Computed values

At the N12 level, neutral Ge on the Fe site (GeFe) in YFeGe2 (R-3m) (32-atom cell, chemical potentials of the pure elements) (remark: not the ground state; doubtful: it includes the strain energy of another functional's geometry) shows a defect formation energy of 0.64 eV.

At the DFT-PBEsol level, a neutral Cs vacancy (VCs) (6-fold site) in Cs3AgF4 (Immm) (32-atom cell, chemical potentials of the pure elements) shows a defect formation energy of 3.53 eV.

At the DFT-HSE06 level, a neutral Ta vacancy (VTa) (site 1 of 3) in Ta6CrAlC4 (P-6m2) (48-atom cell, chemical potentials of the pure elements) (remark: doubtful: it includes the strain energy of another functional's geometry) shows a defect formation energy of 3.62 eV.

According to PET-OMAD-S (machine-learned potential), neutral Al on the Ga site (AlGa) (next to 2 As and 2 P) in Ga4Al2P3As3 (Pm) (24-atom cell, chemical potentials of the pure elements) has a defect formation energy of -0.28 eV.